First-principles data

rev-vdW-DF2//r²SCAN+rVV10 gives the reaction [C2H5O]* + Mo(cht)(CO)3 → [C2H5O]Mo(cht)(CO)2* + CO (Mo(cht)(CO)3 = tricarbonyl(cycloheptatriene)molybdenum) at a full inhibitor layer of ethanol (bound by EtOH + OH* → C2H5O* + H2O; 5.4 per nm²) on amorphous Al2O3 with 7.2 OH per nm² (1.11 nm² cell) (remark: not checked against measurements; one patch of a glass that a learned potential made; the separated products may be too high; the slab has a lower form) a net reaction energy with reactants and products at infinite separation of 1.69 eV. hybrid DFT (HSE06) predicts that a Sb substitutional on Si ($\mathrm{Sb_{Si}}$) in low quartz (O$_{2}$Si) (charge 0, spin 1/2, about C1 symmetry, nucleus: O with 1 Si at 1.62 Å and 1 Sb at 1.97 Å, 1.97 Å from the atom with the most spin) has a ¹⁷O Fermi contact term of -99.7 MHz, an anisotropic part b of the ¹⁷O hyperfine interaction (A∥ = a$_{iso}$ + 2b) of -40.9 MHz, an eQV_zz/h at the ¹⁷O nucleus of -5.02 MHz, an asymmetry of the EFG tensor of 0.87, an integrated spin magnetization in the atom's Voronoi volume of 0.234 electrons and a s-orbital spin population in the atom's PAW sphere of 0.013 electrons. DFT (r2SCAN) gives an O atom (bonded to 1 In, 2 Ga and 1 Zn; 2.59 Å from the defect) at interstitial H (charge -1; as a hydroxyl; nearest metals Ga at 2.4 Å, Ga at 2.5 Å, Ga at 2.7 Å, In at 2.8 Å and Ga at 2.9 Å) in amorphous-phase InGaZnO$_{4}$ (remark: such values missed their lab check; a learned potential made the glass; it may ionize in a larger cell; metals trap two of the electrons, and in HSE06 such forms are almost never as stable as charge +1) a nuclear quadrupole coupling constant C_Q of ¹⁷O of 2.39 MHz and an asymmetry η$_{Q}$ of the quadrupole coupling tensor of 0.54. DFT (r2SCAN) gives P on the Si site at the (114)[1-10] symmetric tilt grain boundary in C11b MoSi$_{2}$ (Si-site substitution, d = 2.0 Å from the GB plane, GB area per solute 0.81 nm²) (remark: not checked against measurements) an impurity segregation energy with respect to a substitutional lattice site in bulk MoSi$_{2}$ (negative if bound) of -0.44 eV. HSE06 on r²SCAN+rVV10 geometries predicts that scandium and tantalum co-doped o-HfO$_{2}$ (Pbcn), dopant contents 12.5% Sc and 12.5% Ta of cation sites (fully relaxed Hf$_{24}$Sc$_{4}$Ta$_{4}$O$_{64}$ supercell, one special quasi-random structure) (remark: not checked against measurements) has a calculated band gap E$_{g}$ (counting any defect levels) of 5.8 eV. ωB97M-V/SMD//B3LYP-D4 with 12 explicit outer waters predicts that the aqueous [SiO(OH)$_{3}$]⁻ ion (tetrahedral, spin multiplicity 1) has an average total IAO charge on the outer-sphere water molecules of -0.25 e. r²SCAN+rVV10 predicts that the (100) surface of antipolar orthorhombic (Pbca) ZrO2 (long axis a, with water at a chemical potential of -1.5 eV from a free molecule's energy at 0 K, lowest termination found) (remark: this method missed its lab check) has a surface energy of 1.71 J/m². HSE06 at r²SCAN's lattice gives a pair made of a F interstitial and a H interstitial ($\mathrm{F_{i}}$–$\mathrm{H_{i}}$) in monoclinic HfO$_{2}$ in P2$_{1}$/c (charge +1, C1 symmetry, local vibrational mode: the 2nd highest of 3, a bend or wag of H across its bond to O) a vibrational frequency in the harmonic approximation of 944 cm⁻¹. transition-state theory on optB88-vdW//r²SCAN+rVV10 predicts that the reaction O-H* + SnCl4 → O-SnCl3* + HCl on amorphous Si$_{2}$N$_{2}$O with surface coverages of 1.7 nm⁻² for NH$_{2}$, 3.4 nm⁻² for OH and 3.4 nm⁻² for NH (1.18 nm² periodic slab, gas held at 10 Pa) (remark: r2SCAN+rVV10 missed its lab check on sticking probabilities; its edge-sharing tetrahedra may be unusually reactive; one patch of a glass that a learned potential made; the slab has a lower form; with estimated vibrations) has an Arrhenius activation energy at 250 °C, relative to the adsorbed state of 0.75 eV, a log k (base 10, k in s⁻¹) for the surface reaction from the adsorbed state at 250 °C of 5.3, a log10 of the reverse rate constant in s⁻¹ at 250 °C of 11.7 and a decadic logarithm of the reaction probability per incident molecule at 250 °C of -1.9. r²SCAN + Landauer transport predicts that the N-decorated Σ3(112)/[1-10] STGB in fcc-Rh (interstitial, 1.41 solute atoms/nm²) (remark: this method missed its lab check on pure metals' clean boundaries; may not be converged) has an added area-specific resistance vs. the undoped boundary of -0.004 fΩ m², a Sharvin-corrected specific resistance of 0.363 fΩ m², an electron reflection coefficient R (mean) of 45.7 % and a conductance per area from the Landauer formula of 1.257 ×10¹⁵ S/m². r²SCAN with HSE06 band edges gives a Cl interstitial ($\mathrm{Cl_{i}}$) in alpha-AlF$_{3}$ (dopant-favourable growth limit, μ_Cl − μ_Cl(elemental) = -1.2 eV) (remark: a lower state may be missing; the defect may not keep this charge in a larger cell; an unsure finite-size correction; not checked against measurements) an E$_{form}$ at the VBM (q = +4) of 1.05 eV. ωB97X-D3(BJ) gives the ligand-exchange pathway from SiF$_{4}$ + SiH$_{2}$Cl$_{2}$ to SiClF$_{3}$ + SiH$_{2}$ClF in the gas phase a bond length r(Si–F) (reactant 1, reacting bond) of 1.57 Å, a first-reactant Mayer bond order for the Si–F bond that undergoes reaction of 1.20, a Hirshfeld charge q_Si in reactant 1 of 0.69 e, a length of the reacting Si–Cl bond in the second reactant of 2.04 Å, a Si-Cl Mayer BO (reacting bond, reactant 2) of 1.18 and a net atomic charge of Si in the second reactant from Hirshfeld analysis of 0.35 e. rev-vdW-DF2 predicts that the reaction AlCpCl2* → AlCpCl* + Cl* on Al/Ir-terminated IrAl(110) (remark: this method puts whole depositions too far uphill) has a reaction energy for separately adsorbed reactants and products of 0.02 eV. DFT (r2SCAN) gives an O atom (bonded to 3 In and 1 Zn; 3.96 Å from the defect) at an O vacancy (charge +2; the missing O was bonded to 2 In, 1 Ga and 1 Zn; nearest metals Zn at 2.0 Å, In at 2.2 Å, Ga at 2.3 Å, In at 2.6 Å and Zn at 3.1 Å) in amorphous oxide with a metal composition of In:Ga:Zn = 4:2:3 (remark: not checked against measurements; a learned potential made the glass; without the cell's charged background, about 0.2 eV higher per unit of positive charge; with the core hole its sign may differ) an O 1s binding energy shift in the initial-state approximation, relative to the O mean in the pristine film of -0.29 eV and a ΔE$_{B}$(O 1s, initial state) with respect to the same site in the defect-free cell of -0.14 eV. r²SCAN+rVV10 predicts that Sn(NEtMe)4 adsorbed on bare Cu(111) (coverage 0.67 per nm², intact) (remark: partly dissociated, with a bond stretched by over 18%; at best metastable, as a reacted form is lower in r2SCAN+rVV10) has a total Bader charge summed over the adsorbate atoms, net of nuclear charge of -0.47 e and a Δφ upon adsorption of -0.82 eV. DD-RSH-CAM gives a Pt substitutional on B ($\mathrm{Pt_{B}}$) in h-BN in P6$_{3}$/mmc a most positive thermodynamically stable charge state of 1 e and a lowest stable charge state q of -3 e. PBE0-D3(BJ)//ωB97X-D3(BJ) predicts that gas-phase silyl group transfer between TiF$_{4}$ and Si$_{2}$H$_{6}$ producing Ti(SiH$_{3}$)F$_{3}$ and SiH$_{3}$F (remark: not checked against measurements) has an activation enthalpy ΔH‡ at 298 K for the singlet pathway from isolated reactants of 149.3 kJ/mol. RPBE on rescaled PBEsol geometries gives a freestanding [2-1-10]-oriented nanowire, 0.98 nm in diameter, of Co in P6$_{3}$/mmc (18 atoms per period) (remark: this method missed its lab check on elements' work functions) a work function of 4.34 eV. DFT (r2SCAN) gives wurtzite GaN with Sc on 16.7% of the cation sites ((0001) film at +1% biaxial strain, one quasi-random Ga40Sc8N48 cell) (remark: not checked against measurements) a squared thickness-mode coupling factor k_t² of 5.6 %. r²SCAN on r²SCAN+rVV10 geometries predicts that the reaction Ti-O + H2 → Ti-H + H-O of one molecule with one Ti-O bond in vitreous TiO$_{2}$ (for one representative 1.92 Å Ti–O bond, attacked Ti coordinated by 6 O, leaving O by 3 Ti, at 102° and 160° to the breaking bond) (remark: barely checked against measurements; a learned potential made the glass; probably about 0.2 eV too low, to judge by coupled cluster on molecules; the search is unsure in glasses with a metal; reducing the cations instead may be far more favourable; the attacked bond doesn't fully break) has an E$_{TS}$ (vs. free gas + empty glass) of 2.30 eV and an activation energy relative to the molecule's lowest-energy state next to the bond of 1.81 eV. DFT (r2SCAN) gives wz-Zn$_{0.67}$Mg$_{0.33}$O with a cation-site Sr concentration of 4.17% (unstressed single-domain crystal, disorder represented by a single Zn$_{30}$Mg$_{16}$Sr$_{2}$O$_{48}$ quasirandom cell) (remark: not checked against measurements) a C11 of 195 GPa, a C12 of 115 GPa, a C13 of 102 GPa, a C33 of 180 GPa and a C44 of 41 GPa. HSE06 ΔSCF on r²SCAN geometries gives a Te substitutional on O ($\mathrm{Te_{O}}$) in beta-Ga$_{2}$O$_{3}$ (charge 0, on the O site with 3 Ga at 1.84 to 1.94 Å, atom: Ga with 3 O at 1.82 to 1.85 Å and 1 Te at 2.43 Å, 2.4 Å from the defect) (remark: such values missed their lab check, which had only other elements) a ΔE$_{B}$(Ga 2p) relative to the same site in the perfect lattice of 0.14 eV and a ΔE$_{B}$(Ga 2p) relative to the perfect-crystal Ga site average of 0.18 eV. scalar-relativistic Hartree-Fock predicts that a neutral Na atom interacting with a neutral Pt atom in vacuum (lowest electronic state found, relative to the separated-atom limit) (remark: not checked against measurements) has a potential energy of interaction with the atoms 0.25 Å apart of 8174.7 eV, a potential energy of interaction with the atoms 0.3 Å apart of 5220.6 eV, a potential energy of interaction with the atoms 0.35 Å apart of 3503.8 eV, a potential energy of interaction with the atoms 0.4 Å apart of 2448.1 eV, a potential energy of interaction with the atoms 0.45 Å apart of 1753.5 eV and a potential energy of interaction with the atoms 0.5 Å apart of 1274.8 eV. B3LYP-D4/C-PCM predicts that the aqueous oxidation of the Ge-Ge bond of GeH(SiH3)2-GeH3 (a cluster model of SiGe) by peracetic acid (3 further explicit waters, etchant at 1 mol/L, one-step oxidation) (remark: this method missed its lab check; B3LYP-D4 and ωB97M-V disagree, so the saddle may be misplaced; ωB97M-V's barriers for Ge and SiGe are far above those from measured etch rates) has a Gibbs energy change at 25 °C on going from the structure at the foot of the ωB97M-V barrier to the one at its top of 121.7 kJ/mol. r²SCAN+rVV10 gives one Ag atom on free-standing monolayer 1H-MoS2 with one S vacancy in the upper face (remark: this method missed its lab check) a binding strength at the deepest site, measured from the isolated atom (positive if bound) of 2.66 eV, a transition-state energy for penetration relative to the free atom of 3.55 eV, an E$_{f}$ at the lowest-energy site (μ_Ag = bulk Ag) of 0.51 eV, a ΔE$_{TS}$ for passing through the sheet (ref. bulk Ag) of 6.72 eV, an energy change from an adatom on the pristine sheet to the most stable site of -1.79 eV and an energy at the top of the pass-through path measured from the adatom state on the pristine monolayer of 4.42 eV. transition-state theory on optB88-vdW//r²SCAN+rVV10 gives the reaction N-H* + MoCl5 → N-MoCl4* + HCl on AlN(0001) with 3/4 ML NH$_{2}$ and 1/4 ML NH$_{3}$ on the top-layer Al atoms (1.00 nm² periodic slab, gas held at 10 Pa) (remark: r2SCAN+rVV10 missed its lab check on sticking probabilities; a lower path may exist; a proton moves first, over the path's highest saddle; includes a surface proton's move; other bonds change too; the polar slab has an unscreened field) a log10(net TOF / s⁻¹) at 150 °C, without competing reactions of 1.9, a log10(net TOF / s⁻¹) at 250 °C, without competing reactions of 1.3, a log10(net TOF / s⁻¹) at 350 °C, without competing reactions of 0.9 and a log10(net TOF / s⁻¹) at 450 °C, without competing reactions of 0.6. r²SCAN-D4//ωB97X-D3(BJ) gives gaseous LuI3 (name: lutetium triiodide) (remark: not checked against measurements; probably a little low, as the bonds to iodine come out too short) a vertical EA of 1.68 eV and an anion vertical detachment energy of 1.87 eV. a mean-field microkinetic model on RPBE//rev-vdW-DF2 (worse than guessing on published processes) predicts that thermal ALD of IrSi on its own Si-terminated (011) face (lattice constants c > a > b) with the Ir[MeC(NMe)2](CO)$_{2}$ half-cycle followed by the SiH$_{2}$Cl$_{2}$ half-cycle (doses: 10 Pa for 2 s then 100 Pa for 10 s, with 5 s purges, Me-amd: N,N'-dimethylacetamidinate) (remark: this model missed its lab check; growth from the precursor alone may be false; the precursor already loosens a ligand as it lands; the model has no sink for the precursor's carbon, so any that stays limits growth; unlimited, CVD-like growth from an endless supply of gas, off the film's composition, with solid C favoured) has a net Ir gain per ALD cycle at a substrate temperature of 300 °C of 5.8 atoms/nm², a net Si gain per ALD cycle at a substrate temperature of 300 °C of 0.060 atoms/nm², a net Ir gain per ALD cycle at a substrate temperature of 400 °C of 27 atoms/nm² and a net Si gain per ALD cycle at a substrate temperature of 400 °C of 1.3 atoms/nm². r²SCAN+rVV10 predicts that anatase TiO$_{2}$ co-doped with 2 Y substituting for Ti and 2 interstitial Li per 8 formula units (lowest-energy config. found, stress σ = 0) (remark: this method missed its lab check; the anatase cell is partly reconstructed; these methods wrongly put other TiO2 phases below rutile) has a total energy with respect to the rutile phase of -49.1 meV per formula unit. r²SCAN-D4/SMD//B3LYP-D4 predicts that the aqueous cleavage of the Hf-O bond of Hf(OH)3-OZr(OH)3 (a cluster model of doped or mixed HfO2) by H2O2 (keeping its O-O bond) (3 further explicit waters, etchant at 1 mol/L, a path on which the metal first binds the new group) (remark: this method missed its lab check; includes the metal's uptake of water; the metal may hold too few waters; forms with a further bridge, which can be much lower, were left out) has a ΔG(separated reactants → reactant complex) at 25 °C of -43.1 kJ/mol, a Gibbs free energy of the first transition state (Hf-O bond formation) relative to the separated reactants at 25 °C of -32.7 kJ/mol, a Gibbs free energy at 25 °C of intermediate Int1 (after the metal binds a new ligand other than water, before bond cleavage) referenced to the infinitely separated reactants of -65.5 kJ/mol, a ΔG‡(TS2, H transfer) measured from the separated reactants at 25 °C of -68.9 kJ/mol, a Gibbs free energy change at 25 °C from the separated reactants to the second intermediate, with the bond intact and a new non-water ligand on the metal center of -75.7 kJ/mol and a ΔG of TS3 vs. separated reactants (Hf-O bond forming, 2 H transfers, 25 °C) of -71.1 kJ/mol. ωB97M-V//PBE0-D3(BJ) predicts that the gas-phase reaction InH2(CF3) → InH2 + CF3 (remark: not checked against measurements) has a BDE at 298 K of 273.7 kJ/mol, a reaction Gibbs energy, Δ$_{r}$G, at T = 298 K and p = 1 bar of 231 kJ/mol, a reaction Gibbs energy, Δ$_{r}$G, at T = 500 K and p = 1 bar of 202 kJ/mol and a reaction Gibbs energy, Δ$_{r}$G, at T = 700 K and p = 1 bar of 173 kJ/mol. scalar-relativistic ωB97M-V predicts that an isolated pair of neutral Li and S atoms (lowest electronic state found, relative to the separate atoms) (remark: not checked against measurements) has a potential energy of interaction with the atoms 1.2 Å apart of 6.894 eV, a potential energy of interaction with the atoms 1.3 Å apart of 3.728 eV, a potential energy of interaction with the atoms 1.4 Å apart of 1.461 eV, a potential energy of interaction with the atoms 1.5 Å apart of -0.118 eV and a potential energy of interaction with the atoms 1.6 Å apart of -1.185 eV.